DFT results

SiH2Br2 on Si-terminated h-MoSi2(10-11) was studied in detailed balance with unit sticking on rev-vdW-DF2 (remark: this method missed its lab check on binding energies), where its lg(k_des/s⁻¹) at T = 200 °C equals 11.7, its lg(k_des/s⁻¹) at T = 300 °C equals 12.4 and its lg(k_des/s⁻¹) at T = 400 °C equals 12.9.
Within detailed balance with unit sticking on RPBE//rev-vdW-DF2, Mo(321) with adsorbed cyclo-C(CH2CH3)CH2CH2CHCHCH (remark: the same calculation in rev-vdW-DF2 missed its lab check on binding energies) is found to have a lg(k_des/s⁻¹) at T = 200 °C of 6.3, a lg(k_des/s⁻¹) at T = 300 °C of 8.5 and a lg(k_des/s⁻¹) at T = 400 °C of 10.0.